Calculated properties

r²SCAN run on LaSF (space group P4/nmm) finished: density = 5.50 g/cm³, energy above competing phases = -42 meV/atom, cohesive energy = 6.05 eV/atom [experimental value: density 5.581 g/cm³ (tetragonal PbFCl type, X-ray density)]
HSE run on O8PbTh3 (space group I-43m) finished: calculated least direct gap = 2.82 eV
r²SCAN+rVV10 run on LaMoS12Ta3W2 (space group P-1) finished: net moment = 0.00 μB per atom
r²SCAN+rVV10 run on TlF3·H2O (space group C2/m) finished: volume = 10.7 Å³ per atom